Compound & Symmetry & System & Functional & Remark & Result \\
\hline
trigonal Pd2Al3 & P-3m1 & freestanding 1.25-nm-diameter nanowire oriented along the [0001] direction, 40 atoms per unit cell, composition Al24Pd16, T = 300 K, transport along the wire axis & PBEsol on rescaled r2SCAN geometries & not checked against measurements & ballistic conductance G with a rigid -0.2 eV shift of the Fermi level 8.56 G₀; ballistic conductance G with a rigid -0.1 eV shift of the Fermi level 8.33 G₀; ballistic conductance G with a rigid +0.1 eV shift of the Fermi level 8.09 G₀; ballistic conductance G with a rigid +0.2 eV shift of the Fermi level 9.81 G₀ \\
Cu2Al3 & P-3m1 & free-standing 1.22 nm diameter [0001] nanowire, 40 atoms per repeat, as Al24Cu16, 300 K, current along the wire & RPBE on rescaled r2SCAN geometries & not checked against measurements & ballistic conductance G with a rigid -0.2 eV shift of the Fermi level 6.26 G₀; ballistic conductance G with a rigid -0.1 eV shift of the Fermi level 7.02 G₀; ballistic conductance G with a rigid +0.1 eV shift of the Fermi level 5.66 G₀; ballistic conductance G with a rigid +0.2 eV shift of the Fermi level 6.23 G₀ \\
tetragonal Al3Hf & I4/mmm & freestanding 0.62-nm-diameter nanowire oriented along the [100] direction, Al3Ti-type (D022), 7 atoms per axial period, composition Al5Hf2, 300 K, transport along the wire & r²SCAN & not checked against measurements; magnetic here, unlike the bulk, perhaps spuriously; another spin state competes & ballistic Landauer conductance 1.59 G₀; ballistic conductance per unit cross-sectional area 0.407 ×10¹⁵ S/m²; per-area ballistic conductance ratio (G/A)/(G/A)_bulk 0.780; conductivity normalised by its bulk value at the same constant τ 0.593; relative contribution of the majority spin channel to the total ballistic conductance 68 % \\
tetragonal diplatinum silicide & I4/mmm & freestanding 0.65-nm-diameter nanowire oriented along the [110] direction, 12 atoms per unit cell, composition Pt8Si4, T = 300 K, transport along the wire axis & r²SCAN & not checked against measurements; partly reconstructed from the ideal cut; gapped, so only thermal carriers conduct and the value is very unsure & ballistic Landauer conductance 1.22 G₀; ballistic conductance per unit cross-sectional area 0.283 ×10¹⁵ S/m²; per-area ballistic conductance ratio (G/A)/(G/A)_bulk 0.525; conductivity normalised by its bulk value at the same constant τ 0.279 \\
cubic nickel & Fm-3m & freestanding 0.47-nm-diameter nanowire oriented along the [111] direction, 10-atom repeat unit, axial transport at 300 K & GGA-PBEsol & not checked against measurements; a lower magnetic state may have been missed & ballistic conductance G with a rigid -0.2 eV shift of the Fermi level 2.53 G₀; ballistic conductance G with a rigid -0.1 eV shift of the Fermi level 2.44 G₀; ballistic conductance G with a rigid +0.1 eV shift of the Fermi level 3.71 G₀; ballistic conductance G with a rigid +0.2 eV shift of the Fermi level 4.04 G₀ \\
cubic purple plague & Fm-3m & freestanding 0.57-nm-diameter nanowire oriented along the [110] direction, 6 atoms per unit cell, composition Al4Au2, T = 300 K, transport along the wire axis & PBEsol on rescaled r2SCAN geometries & not checked against measurements; partly reconstructed from the ideal cut; very sensitive to the Fermi level; run without spin, though it may be magnetic & ballistic Landauer conductance 1.22 G₀; ballistic conductance per unit cross-sectional area 0.370 ×10¹⁵ S/m²; per-area ballistic conductance ratio (G/A)/(G/A)_bulk 0.516; conductivity normalised by its bulk value at the same constant τ 0.223 \\
tetragonal titanium aluminide & P4/mmm & freestanding 1.14-nm-diameter nanowire oriented along the [110] direction, four-atom-cell indices, 18 atoms/period as Al9Ti9, 300 K, current along the axis & RPBE on rescaled r2SCAN geometries & not checked against measurements & ballistic conductance G with a rigid -0.2 eV shift of the Fermi level 7.48 G₀; ballistic conductance G with a rigid -0.1 eV shift of the Fermi level 8.07 G₀; ballistic conductance G with a rigid +0.1 eV shift of the Fermi level 5.76 G₀; ballistic conductance G with a rigid +0.2 eV shift of the Fermi level 5.31 G₀ \\
cubic titanium nitride & Fm-3m & freestanding 1.58-nm-diameter nanowire oriented along the [110] direction, 62 atoms per unit cell, composition Ti31N31, T = 300 K, transport along the wire axis & RPBE on rescaled r2SCAN geometries & not checked against measurements & ballistic conductance G with a rigid -0.2 eV shift of the Fermi level 8.41 G₀; ballistic conductance G with a rigid -0.1 eV shift of the Fermi level 9.38 G₀; ballistic conductance G with a rigid +0.1 eV shift of the Fermi level 10.3 G₀; ballistic conductance G with a rigid +0.2 eV shift of the Fermi level 11.8 G₀ \\
TaC & Fm-3m & free-standing 0.6 nm diameter [110] nanowire, 8 atoms per repeat, as Ta4C4, 300 K, current along the wire & RPBE on rescaled r2SCAN geometries & not checked against measurements; gapped, so only thermal carriers conduct and the value is very unsure & ballistic Landauer conductance 0.357 G₀; ballistic conductance per unit cross-sectional area 0.0966 ×10¹⁵ S/m²; per-area ballistic conductance ratio (G/A)/(G/A)_bulk 0.0913; conductivity normalised by its bulk value at the same constant τ 0.0308; fraction of the ballistic conductance carried by the more conductive spin channel 50 % \\
orthorhombic titanium disilicide & Fddd & freestanding 1.57-nm-diameter nanowire oriented along the [100] direction, bulk lattice parameters ordered a < b < c, periodic unit Ti22Si44 with 66 atoms, at 300 K, I ∥ wire axis & PBEsol on rescaled r2SCAN geometries & not checked against measurements; partly reconstructed from the ideal cut & ballistic conductance G with a rigid -0.2 eV shift of the Fermi level 11.9 G₀; ballistic conductance G with a rigid -0.1 eV shift of the Fermi level 11.2 G₀; ballistic conductance G with a rigid +0.1 eV shift of the Fermi level 9.41 G₀; ballistic conductance G with a rigid +0.2 eV shift of the Fermi level 7.48 G₀ \\
ZrSi2 & Cmcm & free-standing 0.59 nm diameter [100] nanowire, 6 atoms per repeat, as Zr2Si4, 300 K, current along the wire & PBEsol + non-self-consistent spin-orbit coupling on rescaled r2SCAN geometries & not checked against measurements; run without spin, though it may be magnetic & ballistic conductance G with a rigid -0.2 eV shift of the Fermi level 4.98 G₀; ballistic conductance G with a rigid -0.1 eV shift of the Fermi level 4.82 G₀; ballistic conductance G with a rigid +0.1 eV shift of the Fermi level 3.00 G₀; ballistic conductance G with a rigid +0.2 eV shift of the Fermi level 2.14 G₀ \\
tetragonal tantalum phosphide & I41md & freestanding 2.05-nm-diameter nanowire oriented along the [100] direction, 70 atoms per unit cell, composition Ta35P35, T = 300 K, transport along the wire axis & PBEsol on rescaled r2SCAN geometries & not checked against measurements; partly reconstructed from the ideal cut; the k-mesh may miscount a channel & ballistic conductance G with a rigid -0.2 eV shift of the Fermi level 7.83 G₀; ballistic conductance G with a rigid -0.1 eV shift of the Fermi level 8.83 G₀; ballistic conductance G with a rigid +0.1 eV shift of the Fermi level 10.0 G₀; ballistic conductance G with a rigid +0.2 eV shift of the Fermi level 10.6 G₀ \\
orthorhombic palladium monosilicide & Pnma & freestanding 0.99-nm-diameter nanowire oriented along the [010] direction, 18 atoms per unit cell, composition Pd9Si9, T = 300 K, transport along the wire axis & r²SCAN & not checked against measurements & ballistic Landauer conductance 4.40 G₀; ballistic conductance per unit cross-sectional area 0.442 ×10¹⁵ S/m²; per-area ballistic conductance ratio (G/A)/(G/A)_bulk 0.899; conductivity normalised by its bulk value at the same constant τ 0.614 \\
tetragonal Ru2Al3 & I4/mmm & freestanding 0.75-nm-diameter nanowire oriented along the [100] direction, 10 atoms per unit cell, composition Al6Ru4, T = 300 K, transport along the wire axis & RPBE on rescaled r2SCAN geometries & not checked against measurements; functionals differ widely on its moments & ballistic Landauer conductance 5.09 G₀; ballistic conductance per unit cross-sectional area 0.875 ×10¹⁵ S/m²; per-area ballistic conductance ratio (G/A)/(G/A)_bulk 1.83; conductivity normalised by its bulk value at the same constant τ 1.09; relative contribution of the majority spin channel to the total ballistic conductance 49 % \\
tetragonal zirconium trialuminide & I4/mmm & freestanding 0.48-nm-diameter nanowire oriented along the [110] direction, D0₂₃ structure, 6 atoms per repeat unit, composition Al4Zr2, 300 K, current along the wire axis & PBEsol on rescaled r2SCAN geometries & not checked against measurements & ballistic conductance G with a rigid -0.2 eV shift of the Fermi level 1.98 G₀; ballistic conductance G with a rigid -0.1 eV shift of the Fermi level 1.60 G₀; ballistic conductance G with a rigid +0.1 eV shift of the Fermi level 2.24 G₀; ballistic conductance G with a rigid +0.2 eV shift of the Fermi level 2.45 G₀ \\
cubic cobalt aluminide & Pm-3m & freestanding 1.47-nm-diameter nanowire oriented along the [111] direction, 74 atoms per unit cell, composition Al37Co37, T = 300 K, transport along the wire axis & r2SCAN on rescaled PBEsol geometries & not checked against measurements; functionals differ widely on its moments; the k-mesh may miscount a channel & ballistic Landauer conductance 10.4 G₀; ballistic conductance per unit cross-sectional area 0.475 ×10¹⁵ S/m²; per-area ballistic conductance ratio (G/A)/(G/A)_bulk 1.25; conductivity normalised by its bulk value at the same constant τ 0.877; relative contribution of the majority spin channel to the total ballistic conductance 52 % \\
RhAl & Pm-3m & free-standing 1.2 nm diameter [110] nanowire, 36 atoms per repeat, as Al18Rh18, 300 K, current along the wire & r²SCAN & not checked against measurements; magnetic here, unlike the bulk, perhaps spuriously; another spin state competes & ballistic conductance G with a rigid +0.2 eV shift of the Fermi level 7.91 G₀ \\
PtAl2 & Fm-3m & free-standing 1.14 nm diameter [110] nanowire, 25 atoms per repeat, as Al16Pt9, 300 K, current along the wire & PBEsol on rescaled r2SCAN geometries & not checked against measurements & ballistic Landauer conductance 8.44 G₀; ballistic conductance per unit cross-sectional area 0.639 ×10¹⁵ S/m²; per-area ballistic conductance ratio (G/A)/(G/A)_bulk 0.718; conductivity normalised by its bulk value at the same constant τ 0.430 \\
Ru2Si & Pnma & free-standing 0.79 nm diameter [010] nanowire, 15 atoms per repeat, as Ru10Si5, 300 K, current along the wire & r²SCAN & not checked against measurements; magnetic here, unlike the bulk, perhaps spuriously; functionals differ widely on its moments & ballistic Landauer conductance 2.75 G₀; ballistic conductance per unit cross-sectional area 0.437 ×10¹⁵ S/m²; per-area ballistic conductance ratio (G/A)/(G/A)_bulk 0.580; conductivity normalised by its bulk value at the same constant τ 0.426; relative contribution of the majority spin channel to the total ballistic conductance 50 % \\
Ni2Al3 & P-3m1 & free-standing 1.19 nm diameter [0001] nanowire, 40 atoms per repeat, as Al24Ni16, 300 K, current along the wire & r²SCAN & not checked against measurements & ballistic conductance G with a rigid -0.2 eV shift of the Fermi level 9.37 G₀; ballistic conductance G with a rigid -0.1 eV shift of the Fermi level 8.72 G₀; ballistic conductance G with a rigid +0.1 eV shift of the Fermi level 9.61 G₀; ballistic conductance G with a rigid +0.2 eV shift of the Fermi level 9.32 G₀ \\
cubic niobium & Im-3m & freestanding 1.54-nm-diameter nanowire oriented along the [110] direction, 48-atom repeat unit, axial transport at 300 K & r²SCAN & not checked against measurements; magnetic here, unlike the bulk, perhaps spuriously; functionals differ widely on its moments; its moments gain little, and may vanish with more k-points & ballistic Landauer conductance 11.1 G₀; ballistic conductance per unit cross-sectional area 0.460 ×10¹⁵ S/m²; per-area ballistic conductance ratio (G/A)/(G/A)_bulk 0.249; conductivity normalised by its bulk value at the same constant τ 0.0737; fraction of the ballistic conductance carried by the more conductive spin channel 50 % \\